Si3N4 capped with SiO2, Si atom (bonded to 4 N at 1.66 to 1.85 Å; 2.8 Å from the defect's centre; 4.5 Å into the amorphous Si3N4 from the other interface) at a Si dangling bond (backed by three N) with Sb in place of the Si (charge +1; spin moment 1 μB; 6.7 Å into the amorphous Si3N4 from the interface) in a stack by PBEsol ΔSCF on HSE06 geometries (remark: atoms' shifts narrowly missed their lab check; one small model of the interface; the frozen core made Si's shifts 12% too large in test molecules) → Si 2p ΔBE (initial-state part, ref. mean BE inside a-Si3N4 without the defect) 0.39 eV, core-hole screening part of the silicon 2p XPS peak shift from the mean position inside the defect-free amorphous Si3N4 layer -0.17 eV